Calculated properties

compound; space group; method; theoretical band gap Eg [eV]; observed
HfW2N; I4/mmm, #139; r²SCAN; 0.0; -
α-As2Te3; C2/m; HSE; 0.8; band gap 1.0 eV (monoclinic, 0 K)
NaTaNbSe4; P3m1, #156; optB86b-vdW; 0.0; -
chalcopyrite CuGaTe2; I-42d; DD-r²SCANH with spin-orbit coupling; 1.0; band gap 1.2 eV (chalcopyrite, 300 K)